First-principles data

* FeTiSiO₅ in No. 9: r2SCAN+U V/N 11 Å^3/atom
* Ca₂Cu₂Te₃ in No. 12: DFT (r2SCAN) total magnetic moment per atom 0.0 Bohr magnetons per atom